DFT results

Compound & Symmetry & Method & Remark & Result \\
\hline
La4SnSb2 & I-42d & r2SCAN & the magnetic order is undecided & net magnetic moment μ 0.22 μB per atom \\
La₅ThAlGe₅ & P2₁/m, No. 11 & PBEsol & - & E_f -0.77 eV atom⁻¹ \\